[PBE spin-spin tensor] NV⁻ center in 3C-SiC with one Sn and two Ge cap atoms under (+0.8, −0.4, +0.2)% strain: fine-structure parameter D = 1537 MHz, ZFS parameter E = 137 MHz